W₄TaTi₃ (010) surface (Cmm2), 9.0 Å film | HISS | density of states within about 0.2 eV of the Fermi level: 0.878 states/eV per atom
ZnCoY₂ (110) surface (P4/mmm), 9.6 Å film | r2SCAN (remark: doubtful) | work function: 3.37 eV
lithium hexafluorostannate (001) surface (P4₂/mnm), 13.8 Å film | HSE06 | calculated smallest direct gap: 7.780 eV
lithium azide (R3̄m), O_N (1-fold site), 1 in 24 | r2SCAN | net spin moment of the cell: 1 μB
IrLa₂, (101̄0)-oriented film, about 11 Å thick | PBEsol | density of states within about 0.2 eV of the Fermi level: 0.979 states/eV per atom
Ag₅La (F4̄3m), Ag_La⁰, 24-atom cell, La-rich | r2SCAN | formation energy: 2.47 eV
zinc metagermanate ilmenite, Mn_Zn, 1 in 8 | HSE06 | substitution energy: -0.90 eV
RuTiSr₂O₆ (Fm3̄m) | AM05 | density of states within about 0.4 eV of the Fermi level: 0.347 states/eV per atom | spin polarisation near the Fermi level: -20.05 % | largest spin moment on one atom: 1.181 μB
Rh₂BaF₁₂ (P1̄), V_F⁰ (site 5 of 6), 30-atom cell | rVV10 | net spin moment of the cell: 7 μB | largest spin moment on one atom: 0.957 μB
Cu₅Au (Cmmm), V_Cu⁰ (site 2 of 3), 36-atom cell | PBEsol | density of states within about 0.4 eV of the Fermi level: 0.296 states/eV per atom
Ta₄CN (010) surface (C2/m), 7.7 Å film | HSE06 (remark: doubtful: it includes the strain energy of another functional's geometry) | surface energy: 3.46 J/m²
Mn₃NaO₆ (010) surface (C2/m), 12.6 Å film | HISS | largest spin moment on one atom: 3.360 μB